First-principles data

We ran rev-vdW-DF2//r2SCAN+rVV10 on the reaction O-H* + SiH3(NiPr2) → O-SiH3* + HNiPr2 (first ligand exchange) on SiO$_2$(101) surface (α-cristobalite) bearing 4.9 OH/nm² as single silanols (1.63 nm² slab cell) (remark: not checked against measurements) and found that its adsorption energy before reaction (negative if bound) is -0.75 eV, its reaction energy (from the separated reactants to the separated products) is -0.69 eV, its reaction energy (from the separated reactants to the adsorbed products, before desorption) is -1.03 eV and its desorption energy of the gaseous product is 0.34 eV. When CH$_3$ loss from Si(CH$_3$)(OC(CF$_3$)(CHC(CF$_3$)(O)))* on Ru(0001) to give SiOC(CF$_3$)(CHC(CF$_3$)(O))* and CH$_3$* is calculated with harmonic transition-state theory on RPBE//rev-vdW-DF2, the log10 of the forward rate constant in s⁻¹ (200 °C) is 0.2, the log10 of the forward rate constant in s⁻¹ (300 °C) is 2.4, the log10 of the forward rate constant in s⁻¹ (400 °C) is 3.9 and the log10 of the backward rate constant in s⁻¹ (300 °C, per site at unit coverages) is 7.3. We ran PBEsol on 5-atom Ru nucleus on a Rh(111) substrate (unreacted adsorbed state) (remark: the same calculation in r2SCAN+rVV10 missed its lab check) and found that its energy of the heaped or upright form less the flat-lying form is 0.44 eV. We ran transition-state theory on HSE06-D3(BJ)//r2SCAN+rVV10 on WCl5 adsorbed on a full inhibitor layer of acetylacetone (enol) (bound by Hacac + NH2* → C5H7O2* + NH3; 3.4 per nm²), less one molecule per cell, on amorphous Si3N4 with 4.3 NH2 and 4.3 NH per nm² (1.16 nm² cell, gas at 10 Pa) (remark: not checked against measurements; one patch of a glass that a learned potential made; the slab has a lower form; with estimated vibrations) and found that its log10 of the equilibrium fractional coverage by the intact molecule, ignoring reactions (400 °C) is -2.6. We ran PBEsol on layered hexagonal phase of Ga$_{0.75}$Sc$_{0.25}$N with an indium cation fraction of 2.08%, constrained to stay flat (stress-free, Ga$_{35}$Sc$_{12}$InN$_{48}$ SQS supercell, one configuration) (remark: not checked against measurements) and found that its energy relative to the wurtzite phase is 248.3 meV per formula unit. We ran r²SCAN on CuS$_2$ (space group Pnnm) (remark: not checked against measurements) and found that its Fermi surface area summed over both spins is 25.0 Å⁻², its mean Fermi velocity is 6.18 ×10⁵ m/s and its density of states at the Fermi level is 0.421 states/(eV atom). When nitrogen incorporated in place of oxygen in an amorphous oxide of In, Ga and Zn in the atomic ratio 2:3:1 (O site with bonds to Ga (1.84, 1.85 Å) and In (2.16 Å) before defect formation, ε$_F$ at the CBM, μ = ½E(N$_2$) and ½E(O$_2$)) is calculated with DD-PBE0 (remark: a learned potential made the glass; not checked against measurements, and a related check on crystals missed; a single hole may be bound too weakly; one site in one model), the formation energy (charge 0) is 4.63 eV. When an O atom (bonded to 2 In and 1 Ga; 3.94 Å from the defect) at interstitial H (charge -1; as a hydroxyl; nearest metals Zn at 2.3 Å, In at 2.6 Å, In at 2.7 Å, In at 2.8 Å and Ga at 2.9 Å) in amorphous InGaZnO4 of low density (4.75 g/cm³) is calculated with LAK on r2SCAN geometries (remark: such values missed their lab check; a learned potential made the glass; metals trap two of the electrons, and in HSE06 such forms are almost never as stable as charge +1; includes a lasting rearrangement of the glass), the quadrupole coupling C_Q of ¹⁷O is 3.84 MHz. When CH$_3$I(ads) on IrSi(011) (b < a < c setting) with outermost Si layer is calculated with rev-vdW-DF2, the zero-point energy change on adsorption is 0.01 eV, the net Bader charge on the adsorbate is 0.13 e, the work function change on adsorption (one adsorbate per 1.57 nm²) is -0.47 eV and the highest harmonic wavenumber of the adsorbate is 3103 cm-1. When Cd substituting for Pt at an intrinsic stacking fault (ISF) on (111) in Pt (space group Fm-3m) is calculated with RPBE on r2SCAN geometries (remark: not checked against measurements), the segregation energy (on the site nearest the fault plane, negative if bound) is -0.111 eV. We ran r2SCAN+rVV10 on Mg-substituted wurtzite ZnO (16.7% cation-site substitution) ((0001)-oriented film at +1% epitaxial strain, biaxial, one Zn$_{40}$Mg$_8$O$_{48}$ special quasirandom structure, uniform switching through the hexagonal layered (h-BN-type) phase) and found that its spontaneous polarization (half the charge switched along c) is 79.6 μC/cm², its mean travel of the anions relative to the cations is 1.160 Å and its effective charge of an anion over its travel is -2.02 e. When the aqueous cleavage of the Si-O bond of SiF3-OSiH3 (a cluster model of SiO2) by HF with H3O⁺ (3 further explicit waters, etchant at 1 mol/L, its parts already together, associative path) is calculated with LC-ωPBE-D3(BJ)/SMD//B3LYP-D4 (remark: this method missed its lab check), the Gibbs energy of the product complex relative to the separated reactants (25 °C) is 32.4 kJ/mol.